{"compound": "SnPtTi6", "space_group": "Pm-3", "method": "r2SCAN", "B_0 [GPa]": 142}
{"compound": "La8As3Te4S", "space_group": "R-3m", "method": "r2SCAN+rVV10", "B_0 [GPa]": 66}